Zn segregated to the coincidence interface between Rh(111) and TiN(001), substitution at the most open Rh site, coverage one solute per 1.00 nm², 16 and 11 surface cells matched, relative rotation 4.3°, TiN strained 2.4% and -0.8% by r²SCAN (remark: not checked against measurements; an idealized interface, with no sites tried inside the TiN) => segregation energy from substitutional solution in bulk rhodium (negative when the solute is bound) -0.12 eV
Zr at the Σ7 (321)[-111] symmetric tilt grain boundary in fcc Rh, substituting on the most compressed Rh site, one solute atom per 0.81 nm² by r²SCAN (remark: this method missed its lab check) => segregation energy from substitutional solution in bulk rhodium (negative when the solute is bound) 0.11 eV